KAu3(CN)4 in R-3m by r2SCAN => average volume per atom 20.1 A^3/atom